crystal  symmetry  theory  bulk modulus B0 [GPa]
Al5InAs2P4  P1  MACE-MPA-0+D3(BJ) (machine-learned potential)  94